Simulation summary

[r²SCAN] Hf4Fe7Ge6 in Im-3m: heat of formation = -0.34 eV/atom
[r²SCAN] Ti4CAs2 in Pbam: heat of formation = -0.99 eV/atom
[r²SCAN] CaMgZn in Cmcm: heat of formation = -0.19 eV/atom
[r²SCAN+rVV10] K₂SrCdBiSb in Pmc2₁: heat of formation = -0.74 eV/atom
[r²SCAN+rVV10] CsScPo2 in P63/mmc: heat of formation = -1.22 eV/atom
[r²SCAN+rVV10] LiCa₂PuTe₄ in P2/m: heat of formation = -1.60 eV/atom
[r²SCAN] BaCeNi₂As₂ in P-3m1: heat of formation = -1.01 eV/atom
[r²SCAN] Sc₃AgC in R-3c: heat of formation = -0.47 eV/atom
[r²SCAN] Al in Im-3m: heat of formation = 0.11 eV/atom
[r²SCAN+rVV10] K₃MoO(SH)S₃ in Pmn2₁: heat of formation = -1.28 eV/atom
[r²SCAN] Rh3BiTe in Pmc21: heat of formation = -0.15 eV/atom
[r²SCAN] MoNiP in Pnma: heat of formation = -0.55 eV/atom
[r²SCAN+U] vanadium dioxide in P2₁/c: heat of formation = -2.44 eV/atom [measured: V2O4 (α, P21/c): formation enthalpy = -341.1 kcal/mol, or -2.465 eV/atom (298 K)]
[r²SCAN] LaRhPdSi₂ in I-4m2: heat of formation = -0.99 eV/atom
[r²SCAN] MgRu₂Al₁₀ in Cmcm: heat of formation = -0.37 eV/atom
[r²SCAN+U] manganese trifluoride in C2/c: heat of formation = -2.77 eV/atom [measured: formation enthalpy = -261 kcal/mol, or -2.83 eV/atom (298.15 K)]
[r²SCAN] scheelite-type dysprosium niobate: heat of formation = -3.48 eV/atom
[r²SCAN+U] K₂BaV₃F₁₂ in C2/m: heat of formation = -3.33 eV/atom
[r²SCAN+rVV10] C13H10N4O in P-1: heat of formation = -0.02 eV/atom
[r²SCAN+rVV10] CrV₃Se₈ in R-3m: heat of formation = -0.79 eV/atom
[r²SCAN+U] KBe3NiF9 in P-6c2: heat of formation = -3.23 eV/atom
[r²SCAN] CsVMoO₆ in P3: heat of formation = -2.32 eV/atom
[r²SCAN] Mn₄Pd₇Au in P-1: heat of formation = -0.40 eV/atom
[r²SCAN] AgAuTeS3 in P21/m: heat of formation = -0.08 eV/atom